Simulation summary

formula	space group	theory	result
orthorhombic Al₄As₄MgTe(100)	Cmc2₁	r²SCAN+rVV10	E_surf 0.42 J m⁻²
monoclinic B₂Ba₂O₆Zn	C2/m	r²SCAN	crystal density 5.47 g/cm^3; cohesive energy 5.90 eV/atom
rhombohedral lithium scandium selenide LiScSe₂	R3̄m	HSE	calculated minimum vertical gap between the valence and conduction bands 3.01 eV; calculated band gap including spin-orbit coupling 1.85 eV
BiScO4	I41md	HSE	calculated minimum vertical gap between the valence and conduction bands 1.40 eV